First-principles data

Pb2CdUO6 in P21/c by r2SCAN with spin–orbit coupling => intrinsic σ/τ along the most conductive axis at 900 K 0.00036 ×10¹⁸ per Ω m s, second-largest eigenvalue of the σ/τ tensor at zero doping and 900 K 0.00032 ×10¹⁸ per Ω m s, lowest principal conductivity over scattering time at 900 K without doping 0.00022 ×10¹⁸ per Ω m s
Tl3BSe3 in P21/m by r2SCAN with spin–orbit coupling (remark: The undoped crystal's own electrons and holes change the coefficient by 10 μV/K or more up to 10¹⁸ per cm³ at 900 K, and the second set's often at heavier doping and lower temperature too. Those values hang on the gap, and on giving electrons and holes the same relaxation time. r2SCAN usually makes a gap too narrow. HSE06 gives these bands a gap of 1.10 eV) => intrinsic σ/τ along the most conductive axis at 600 K 0.0010 ×10¹⁸ per Ω m s, intrinsic σ/τ along the most conductive axis at 900 K 0.038 ×10¹⁸ per Ω m s, second-largest eigenvalue of the σ/τ tensor at zero doping and 600 K 0.0010 ×10¹⁸ per Ω m s, second-largest eigenvalue of the σ/τ tensor at zero doping and 900 K 0.037 ×10¹⁸ per Ω m s, lowest principal conductivity over scattering time at 600 K without doping 0.00049 ×10¹⁸ per Ω m s, lowest principal conductivity over scattering time at 900 K without doping 0.019 ×10¹⁸ per Ω m s